Formula  Symmetry  Case  Method  Mean Mg 2p3/2 binding energy with a core hole [eV]  Range of the Mg 2p3/2 binding energies over the sites [eV]
Ho5Mg3P5S2  P3m1  element: Mg  r2SCAN, with a core hole  51.25  1.21